HSE06 predicts that Cr on Mg's site in MgCdZn2Se4 [I-42m] has an E(0/+1) - E_VBM of 0.71 eV, an E_CBM - E(0/+1) of 1.72 eV, an E(-1/0) - E_VBM of 2.42 eV and an E_CBM - E(-1/0) of 0.01 eV.